Simulation summary

At the r²SCAN level, Co2Cu3 (C2/m) shows a lattice parameter along the a axis of 4.346 Å, a b lattice parameter of 12.62 Å, a cell parameter along the c axis of 2.482 Å, a calculated density of 9.166 g/cm^3, a ⟨dNN⟩ of 2.460 Å and an average distance from Co to its 12 nearest neighbors of 2.501 Å. According to r²SCAN, Pd3Se4 (I41/amd) has a lattice parameter along the a axis of 7.445 Å and a cell parameter along the c axis of 10.59 Å. According to r²SCAN, Sr8MgIn2 (Immm) has a lattice parameter along the a axis of 5.736 Å, a b lattice parameter of 9.755 Å, a cell parameter along the c axis of 16.49 Å, a calculated density of 3.437 g/cm^3, a ⟨dNN⟩ of 3.583 Å and a shortest interatomic distance of 3.464 Å. According to r²SCAN, Pt2Pd7 (P-31m) has a lattice parameter along the a axis of 4.788 Å, a cell parameter along the c axis of 6.788 Å, a calculated density of 13.99 g/cm^3, a ⟨dNN⟩ of 2.759 Å and a shortest interatomic distance of 2.757 Å.